Within rev-vdW-DF2, bond scission in MoN(PF3)2* to give MoN(PF3)* and PF3* on a β-Mo2N(001) slab terminated by Mo and N atoms (remark: the barrier may be too low, as DFT didn't follow the whole path; an earlier saddle may be higher) is found to have a transition-state Mo–F bond length for the bond being broken of 2.69 Å, an imaginary frequency of the transition state (magnitude, rigid slab) of 39 cm⁻¹, a net Bader charge of the adsorbate at the transition state of -1.10 e and a ZPE difference between transition state and initial state of 0.01 eV.